Simulation summary

hexagonal TiRu3 (space group #194), on the lattice of MoRu3 by HSE06 (remark: doubtful) → density of states within about 0.2 eV of the Fermi level 0.959 states/eV per atom
Mg6Al2N (space group Fm-3m) by HSE06 → density of states within about 0.2 eV of the Fermi level 0.385 states/eV per atom
tetragonal Cd4SnTe5 (space group #139), on the lattice of Ca4SnTe5 by r2SCAN → density of states within about 0.2 eV of the Fermi level 0.257 states/eV per atom
cubic V3W5 (space group #229), on the lattice of Nb3W5 by r2SCAN → density of states within about 0.2 eV of the Fermi level 0.712 states/eV per atom